Task: estimate the PBEsol + Boltzmann transport result for ScPtGa (space group Pnma, No. 62) (remark: the same calculation in r2SCAN missed its lab check).
Answer: electron-phonon resistivity at 673 K along [100] 53.4 μΩ·cm, ρph along the b axis at 673 K 63.2 μΩ·cm, c-axis phonon-limited resistivity at 673 K 102 μΩ·cm and average electrical resistivity over crystal directions at 673 K, phonon scattering only 67.6 μΩ·cm